{"compound": "Ta2Sr3O3S4", "space_group": "P63, hexagonal", "method": "BEEF-vdW", "D(E) averaged from about 0.4 eV below to about 0.4 eV above EF [states/eV per atom]": 0.283}
{"compound": "Ni3CoGe2", "space_group": "P4mm, tetragonal", "system": "ε_biax = +2.4% in the (001) plane, all other strains zero", "method": "DFT (LDA)", "D(E) averaged from about 0.2 eV below to about 0.2 eV above EF [states/eV per atom]": 0.747}